Compound & Case & Method & Remark & Result \\
\hline
monoclinic zirconium(IV) oxide & nearest-neighbor Mg$_{Zr}$–C$_{O}$ pair, C1-symmetric defect at the 3-fold O site, q = 0 & DFT-r2SCAN & - & d(C–O) at the defect 1.319 Å; net spin magnetic moment 2 μB \\
bare Pd(111) & C atom (in C5O5W; bonded to O and W, and to Pd of the surface; one of 3 alike) of reacted W(CO)6 (split into C5O5W (on Pd) and CO (on Pd)), coverage 0.95 per nm² & r2SCAN+rVV10 & other products may be lower & internuclear distance of the carbon-oxygen bond 1.16 Å; internuclear distance of the carbon-tungsten bond 2.10 Å; d(C–Pd_surf) 2.14 Å; z − z(top heavy atom of the adsorbate-free surface) 2.4 Å \\